r2SCAN gives Ta₂FeMnSr₂Ba₂O₁₂ (C2/m, monoclinic) a largest atomic moment of 4.10 μB, a magnetisation of 0.00 T and a lead of parallel spins over the best other order of -43 meV per magnetic atom.
r2SCAN gives CrNb2O3 (P4/mmm) a largest atomic moment of 2.06 μB, a magnetisation of 0.00 T, a size of the spin polarisation at Fermi level of 0.00 % and a lead of parallel spins over the best other order of -30 meV per magnetic atom.